{"formula": "cubic boron nitride (BN)", "sg": "F-43m", "case": "carbon–hydrogen defect pair (C_B–H_i), net charge -1, electron spin 1/2, roughly Cs local symmetry", "xc": "r2SCAN on HSE06 geometries", "remark": "this charge is never the stable one", "total spin population on the B atoms [electrons]": 0.17, "total spin population on the C atoms [electrons]": 0.45, "total spin population on the H atoms [electrons]": 0.01, "total spin population on the N atoms [electrons]": 0.37}